Calculations on Ga solute atom at the [001] symmetric tilt Σ5 (210) grain boundary in face-centred cubic Ag (0.75 nm² per solute atom) with RPBE (remark: the same calculation in r2SCAN missed its lab check) yield an E<sub>seg</sub>,min (from a bulk Ag substitutional site, negative if bound) of -0.26 eV.